{"formula": "PbS₂O₃", "sg": "Pbca, #61", "xc": "HSE06 hybrid DFT", "calculated band gap [eV]": 4.77}
{"formula": "Co₂Si₃", "sg": "P3̄m1, #164", "xc": "r2SCAN meta-GGA", "calculated band gap [eV]": 0.00}
{"formula": "Bi₂O₂Se", "sg": "C2/c, #15", "xc": "HSE06 hybrid DFT", "calculated band gap [eV]": 1.61}
{"formula": "K2Na4Ge2O7", "sg": "P21", "xc": "HSE06 hybrid DFT", "calculated band gap [eV]": 4.87}